r²SCAN predicts that VPt12Zn3 (#123) has a highest spin moment in any atom-centred sphere of 1.19 Bohr magnetons.